Task: estimate the PET-OMAD-S (machine-learned potential) result for the calcium copper oxide CaCu2O4 [Pmna].
Answer: B_0 81 GPa

Q: What does HISS give for the sodium rhodium selenide NaRhSe2 [R-3m]?
A: The B_0 is 63 GPa.

Task: estimate the PET-MAD-S 1.6 (machine-learned potential) result for intermetallic Pd3PtIn4 [Pm].
Answer: B_0 107 GPa

Q: What does DFT-PBEsol give for the hafnium zirconium sulfide HfZr2S6 [C2/m]?
A: The B_0 is 49 GPa.